Calculated properties

ωB97M-V//r2SCAN+rVV10 run on a-HfO2 with a surface OH coverage of 6.7 per nm², reaction O-H* + Hf(MeCp)2Me2 → O-Hf(MeCp)Me2* + MeCpH (Hf(MeCp)2Me2 = dimethylbis(methylcyclopentadienyl)hafnium) at a full inhibitor layer of acetylacetone (enol) (bound by Hacac + OH* → C5H7O2* + H2O; 3.3 per nm²), 1.19 nm² cell (remark: not checked against measurements; from a constrained structure, not a true saddle; one patch of a glass that a learned potential made) finished: ΔETS (vs. separated reactants) = 4.09 eV, ETS − EIS, with the adsorbed state as initial state (IS) = 4.92 eV, shift of the transition-state energy by the inhibitor, inhibited less uninhibited surface, each at its best site = 4.00 eV
rev-vdW-DF2//r2SCAN+rVV10 run on clean (110) facet of W, reaction Hf(NMe2)4 → C8H23HfN4* + H* (by C-H scission; Hf(NMe2)4 = tetrakis(dimethylamido)hafnium) at a full inhibitor layer of FC6H4NH2 (bound by FC6H4NH2 → C6H5NF* + ½ H2; 2.7 per nm²), less one molecule per cell,, 1.48 nm² cell (remark: not checked against measurements) finished: ΔETS (vs. separated reactants) = -0.65 eV, ETS − EIS, with the adsorbed state as initial state (IS) = 0.23 eV, shift of the transition-state energy by the inhibitor, inhibited less uninhibited surface, each at its best site = 2.39 eV, ΔE_rxn (separated reactants → adsorbed products) = -1.51 eV
rev-vdW-DF2//r2SCAN+rVV10 run on bare TiN(100), reaction MoCl5 → MoCl4* + Cl* at a full inhibitor layer of iodoethane (bound by EtI → C2H5* + I*; 1.7 per nm²), 1.78 nm² cell (remark: not checked against measurements; its electronic state is in doubt; the inhibitors move aside, over an unknown barrier) finished: ΔETS (vs. separated reactants) = -3.84 eV, ETS − EIS, with the adsorbed state as initial state (IS) = 0.93 eV, shift of the transition-state energy by the inhibitor, inhibited less uninhibited surface, each at its best site = 0.99 eV, ΔE_rxn (separated reactants → adsorbed products) = -4.62 eV
optB88-vdW//r2SCAN+rVV10 run on clean (111) facet of Cu, reaction [C6H6N]* + Hf(MeCp)2Me2 → Me* + [C6H6N]Hf(MeCp)2Me (Hf(MeCp)2Me2 = dimethylbis(methylcyclopentadienyl)hafnium) at a full inhibitor layer of aniline (bound by aniline → C6H6N* + ½ H2; 5.4 per nm²), less one molecule per cell,, 1.48 nm² cell (remark: not checked against measurements; a higher saddle may lie on the way; a lower path may exist; a surface atom is drawn up, over an unknown barrier; an inhibitor lifts off the surface, over an unknown barrier; an unconfirmed saddle) finished: ΔETS (vs. separated reactants) = 1.24 eV, ETS − EIS, with the adsorbed state as initial state (IS) = 2.12 eV
optB88-vdW//r2SCAN+rVV10 run on clean (0001) facet of Ru, reaction [C4H9S]* + HfCp2Me2 → Me* + [C4H9S]Hf(C5H5)2Me (HfCp2Me2 = bis(cyclopentadienyl)dimethylhafnium) at a full inhibitor layer of butanethiol (bound by BuSH → C4H9S* + ½ H2; 5.7 per nm²), 1.57 nm² cell (remark: not checked against measurements; an inhibitor lifts off the surface, over an unknown barrier; from a constrained structure, not a true saddle) finished: ΔETS (vs. separated reactants) = 6.17 eV, ETS − EIS, with the adsorbed state as initial state (IS) = 6.90 eV
HSE06-D3(BJ)//r2SCAN+rVV10 run on methyl-functionalized amorphous SiO2 (model of SiOCH) with 2.8 Si-CH3/nm² and 1.4 OH/nm², reaction O-H* + Ni(dmap)2 → O-Ni(dmap)* + Hdmap (Ni(dmap)2 = bis(1-dimethylamino-2-propoxo)nickel) at a full inhibitor layer of (dimethylamino)trimethylsilane (bound by SiMe3(NMe2) + H* → SiC3H9* + C2H7N; 0.7 per nm²), 1.45 nm² cell (remark: not checked against measurements; an unconfirmed saddle; one patch of a glass that a learned potential made; the slab may have a lower form) finished: ΔETS (vs. separated reactants) = -0.44 eV, ETS − EIS, with the adsorbed state as initial state (IS) = 0.54 eV, shift of the transition-state energy by the inhibitor, inhibited less uninhibited surface, each at its best site = 0.76 eV